With r2SCAN+rVV10, we obtain for TlLaTe2 (R-3m, #166) a mass per unit volume of 6.65 g/cm3, a signed distance to the hull of all other phases (positive above) of -2 meV per atom and an atomization energy per atom of 4.22 eV atom⁻¹. Calculations on TiO(SeO3) (P-1) with hybrid DFT (HSE06) yield a calculated smallest direct gap of 3.99 eV. With DFT-PBEsol, we obtain for NaZnPO4 (I-4, #82) a net magnetization of 0.00 μ_B/atom. With hybrid DFT (HSE06), we obtain for Ba2TiO4 (I4/mmm, #139) a calculated E_g of 3.32 eV.